[r²SCAN with half a core hole] amorphous InGaZnO4 of low density (5.53 g/cm³), O atom (of a hydroxyl; neighbours Ga at 1.91 Å (which has 4 O), Zn at 2.01 Å (4 O), In at 2.41 Å (6 O); H at 0.996 Å; 1.0 Å from the defect) at interstitial H (charge +1; as a hydroxyl; nearest metals Zn at 2.4 Å, Ga at 2.5 Å, Ga at 2.5 Å, In at 2.6 Å and In at 3.0 Å) (remark: such values missed their lab check; a learned potential made the glass): change in oxygen K-edge X-ray absorption onset energy from that of the same atom without the defect = 2.01 eV, O K-edge XANES centroid shift (same atom, with defect minus without) = 1.62 eV
[r²SCAN+rVV10] free-standing rutile (P42/mnm) TiO2(101) slab with 10 cation layers, zero adsorbate coverage (remark: not checked against measurements; these methods wrongly put other TiO2 phases below rutile): total energy referenced to the bulk rutile structure (space group P42/mnm) = 229.9 meV per cation
[r²SCAN on r²SCAN+rVV10 geometries] Si(111), with one H on each top Si atom, surface Si atom (bonded to 3 Si, and to F of the adsorbate; 0.1 Å below the adsorbate-free surface's top heavy atom) beside reacted XeF2 (split into Xe (with no bond to the surface), F (on Si) and HF (with H from the slab, with no bond to the surface)), coverage 0.87 per nm² (remark: other products may be lower): ground-state Bader charge of Si = 0.62 e, q_Bader(Si) with the core hole (hole charge included) = -0.40 e
[RPBE on PBEsol geometries] Al (Fm-3m, No. 225), helium interstitial at the 60-degree dislocation with a 1/2⟨110⟩ Burgers vector, b = 1/2⟨110⟩, line direction ⟨110⟩, slip plane (111), defect spacing of 8.5 Å along the line (remark: the same calculation in r2SCAN missed its lab check): E_b to the dislocation, positive if attractive = 1.19 eV
[r²SCAN] bixbyite In2O3 (Ia-3, No. 206), defect pair of the O self-interstitial and Ga replacing In, charge +2, C1 symmetry, atom: the defect's O, with 2 O and 1 Ga as neighbours: largest wavenumber from the one-atom partial Hessian (rest of the lattice frozen) = 713 1/cm, single-atom vibrational frequency along the axis of intermediate stiffness with all other atoms frozen = 519 1/cm, Einstein-oscillator wavenumber ν̃_E for one atom vibrating along its axis of smallest force constant in an otherwise rigid lattice = 395 1/cm
[transition-state theory on optB88-vdW//r²SCAN+rVV10] bare TiC(100), reaction MoO2Cl2 → MoOCl2* + O*, 1.21 nm² cell, gas at 10 Pa (remark: r2SCAN+rVV10 missed its lab check on sticking probabilities; a higher saddle may lie on the way; with estimated vibrations): log10 of the first-order rate constant for reaction of the adsorbed species, in s⁻¹, at 250 °C = -3.2
[r²SCAN ΔSCF] amorphous multicomponent oxide with In, Ga and Zn cations in a mole ratio of 3:1:2, O atom (neighbours Ga at 1.95 Å (which has 5 O), In at 2.05 Å (5 O), In at 2.15 Å (6 O), In at 2.35 Å (4 O); 2.9 Å from the defect) at an O vacancy (charge 0; the missing O was bonded to 3 In and 1 Zn; nearest metals Zn at 1.6 Å, In at 1.9 Å, In at 2.5 Å, In at 2.9 Å and In at 3.1 Å) (remark: not checked against measurements; a learned potential made the glass; it may ionize in a larger cell): oxygen 1s core-level binding energy minus its mean value in the film without defects = 0.02 eV
[r²SCAN] wurtzite GaN with Ge on 18.8% of the cation sites and compensating vacancies on 6.25% of the cation sites, stress-free, one quasi-random Ga36Ge9N48 cell (remark: the same calculation in r2SCAN+rVV10 missed its lab check): high-frequency dielectric constant perpendicular to the c axis = 5.35, out-of-plane optical dielectric constant (parallel to c) = 5.48